Computed values

[ωB97M-V/SMD//B3LYP-D4] fourth transition state in the aqueous cleavage of the Si-N bond of Si(NH2)2F-NH2 (a cluster model of silicon nitride) by HF with H3O⁺, 3 further explicit waters, etchant at 1 mol/L, its parts already together, associative path; at this point: Si-N breaks: Si-N Wiberg bond order (bond to the leaving group) = 0.08, intrinsic atomic orbital partial charge on the central silicon atom = 1.95 e, IAO atomic charge on the departing N atom = -0.86 e
[ωB97M-V/SMD//B3LYP-D4] fifth transition state in the aqueous cleavage of the Si-N bond of Si(NH2)3-NHSiH3 (a cluster model of silicon nitride) by two HF, 3 further explicit waters, etchant at 1 mol/L, its parts already together, associative path; at this point: H transfer: Si-N Wiberg bond order (bond to the leaving group) = 0.46, intrinsic atomic orbital partial charge on the central silicon atom = 1.80 e, IAO atomic charge on the departing N atom = -0.93 e
[ωB97M-V/SMD//B3LYP-D4] second transition state for HF-assisted hydrolysis of the Si–N bond in the silicon nitride cluster model Si(NH2)3-NHSiH3 in aqueous solution, 3 further explicit waters, etchant at 1 mol/L, associative path; at this point: 2 H transfers: Si-N Wiberg bond order (bond to the leaving group) = 0.73, intrinsic atomic orbital partial charge on the central silicon atom = 1.71 e, IAO atomic charge on the departing N atom = -1.19 e
[ωB97M-V/SMD//B3LYP-D4] second intermediate in the aqueous cleavage of the Si-N bond of Si(NHSiH3)(NH2)2-NHSiH3 (a cluster model of silicon nitride) by F⁻, 3 further explicit waters, etchant at 1 mol/L, associative path; at this point: adduct: Si-N Wiberg bond order (bond to the leaving group) = 0.40, intrinsic atomic orbital partial charge on the central silicon atom = 1.75 e, IAO atomic charge on the departing N atom = -0.96 e, new-bond Si–F Wiberg index = 0.46
[ωB97M-V/SMD//B3LYP-D4] first transition state for Si-N bond breaking in silicon nitride wet etching (cluster model Si(NHSiH3)(NH2)2-NHSiH3, aqueous, H2O attack assisted by H3PO4), 3 further explicit waters, etchant at 1 mol/L, associative path; at this point: Si-O forms: Si-N Wiberg bond order (bond to the leaving group) = 0.82, intrinsic atomic orbital partial charge on the central silicon atom = 1.75 e, IAO atomic charge on the departing N atom = -1.19 e, Si-O WBO (bond being formed) = 0.09
[ωB97M-V/SMD//B3LYP-D4] second transition state (TS2) for breaking the Si-N bond of the Si3N4 model cluster Si(NH2)2(OH)-NHSiH3 with OH⁻(aq), 1 further explicit water, etchant at 1 mol/L, associative path; at this point: Si-N breaks and 2 H transfers: Si-N Wiberg bond order (bond to the leaving group) = 0.41, intrinsic atomic orbital partial charge on the central silicon atom = 1.74 e, IAO atomic charge on the departing N atom = -1.05 e
[ωB97M-V/SMD//B3LYP-D4] the third transition state in the aqueous cleavage of the Si-N bond of Si(NH2)2-NH in the ring Si(NH2)2NH(SiH2NH)2 (a cluster model of silicon nitride) by OH⁻, 3 further explicit waters, etchant at 1 mol/L, associative path; at this point: H transfer: Si-N Wiberg bond order (bond to the leaving group) = 0.51, intrinsic atomic orbital partial charge on the central silicon atom = 1.71 e, IAO atomic charge on the departing N atom = -1.03 e
[ωB97M-V/SMD//B3LYP-D4] first intermediate in the aqueous cleavage of the Si-N bond of SiF3-N(SiH3)2 (a cluster model of silicon nitride) by H3PO4 with H3O⁺, 3 further explicit waters, etchant at 1 mol/L, its parts already together, associative path; at this point: adduct: Si-N Wiberg bond order (bond to the leaving group) = 0.76, intrinsic atomic orbital partial charge on the central silicon atom = 1.97 e, IAO atomic charge on the departing N atom = -1.34 e, new-bond Si–O Wiberg index = 0.46
[ωB97M-V/SMD//B3LYP-D4] second transition state for H2SO4-assisted hydrolysis of the Si–N bond in the silicon nitride cluster model Si(OH)3-NHSiH3 in aqueous solution, 3 further explicit waters, etchant at 1 mol/L, its parts already together, associative path; at this point: Si-N breaks and H transfer: Si-N Wiberg bond order (bond to the leaving group) = 0.34, intrinsic atomic orbital partial charge on the central silicon atom = 1.88 e, IAO atomic charge on the departing N atom = -0.95 e
[ωB97M-V/SMD//B3LYP-D4] sixth transition state in the aqueous cleavage of the Si-N bond of Si(NH2)3-N(CH3)2 (a cluster model of SiCN) by water (helped by H3PO4), 3 further explicit waters, etchant at 1 mol/L, associative path; at this point: Si-N breaks: Si-N Wiberg bond order (bond to the leaving group) = 0.05, intrinsic atomic orbital partial charge on the central silicon atom = 1.83 e, IAO atomic charge on the departing N atom = -0.52 e
[ωB97M-V/SMD//B3LYP-D4] second transition state in the aqueous cleavage of the Si-N bond of SiF3-N(SiH3)2 (a cluster model of silicon nitride) by HF with HCl, 3 further explicit waters, etchant at 1 mol/L, its parts already together, associative path; at this point: H transfer: Si-N Wiberg bond order (bond to the leaving group) = 0.62, intrinsic atomic orbital partial charge on the central silicon atom = 2.02 e, IAO atomic charge on the departing N atom = -1.23 e
[ωB97M-V/SMD//B3LYP-D4] the intermediate in the aqueous cleavage of the Si-N bond of Si(OH)3-NHSiH3 (a cluster model of silicon nitride) by acetic acid, 3 further explicit waters, etchant at 1 mol/L, associative path; at this point: adduct: Si-N Wiberg bond order (bond to the leaving group) = 0.41, intrinsic atomic orbital partial charge on the central silicon atom = 1.84 e, IAO atomic charge on the departing N atom = -0.94 e